DFT results

4H-SiC(1-100) with an overlayer of SiO2, C atom (bonded to 4 Si at 1.84 to 1.89 Å; 1.9 Å from the defect's centre; 0.3 Å into the 4H-SiC from the interface) at a Si dangling bond (backed by three C) (charge 0; spin moment 1 μB; 0.3 Å into the 4H-SiC from the interface) in a stack | HSE06 ΔSCF (remark: atoms' shifts narrowly missed their lab check; one small model of the interface; the mean of any spin-split line) | shift in the carbon 1s core-electron binding energy from its mean inside the pristine 4H-SiC 0.16 eV
diamond(100)-(2×1) whose dimer atoms each carry one H, with 2.0 HF adsorbed per nm², 1.01 nm^2 surface supercell | r²SCAN+rVV10 (remark: a rebuilt layer, which a real surface needn't reach) | ⟨q_Bader⟩, added H, CN_F = 1 0.74 e | mean H-F bond length for added H bonded to 1 F 0.937 Å
amorphous InGaZnO4, reaction Ga-O + H2O → Ga-OH + H-O of one molecule with one Ga-O bond, at one 2.13 Å bond picked for a low transition state, with the attacked Ga bonded to 5 O, and the leaving O to 2 Zn, 1 In and 1 Ga at angles of 93°, 121° and 129° to the bond, in the product | r²SCAN+rVV10 (remark: a learned potential made the glass; other bonds change too; the molecule falls apart with no barrier) | Ga–O distance for the scissile bond (attacked to departing atom) 3.08 Å | separation between the Ga under attack and the incoming molecule's O 1.91 Å | distance of the transferred hydrogen atom from the molecule's oxygen atom 1.45 Å | d(O_leaving–H_transferred) 1.03 Å
amorphous 2:1:3 indium-gallium-zinc oxide, O atom (of a hydroxyl; neighbours Zn at 2.03 Å (which has 4 O), In at 2.16 Å (5 O), In at 2.41 Å (6 O); H at 1.019 Å; 1.02 Å from the defect) at interstitial H (charge +1; as a hydroxyl; nearest metals Zn at 2.4 Å, Zn at 2.4 Å, In at 2.7 Å, In at 2.8 Å and In at 2.8 Å), broadened by 1 eV, energy scale aligned to the experimental peak of ZnO | LAK with a full core hole on r²SCAN geometries (remark: such values missed their lab check; a learned potential made the glass) | O K-edge absorption onset at a cross section of 0.25 Mb 532.73 eV | spectral centroid E_c of the oxygen K-edge absorption in the range 528 to 548 eV 539.57 eV | O K-edge NEXAFS peak position (1st of 2) 535.1 eV | O K-edge photoabsorption peak location (no. 2 of 2) 540.2 eV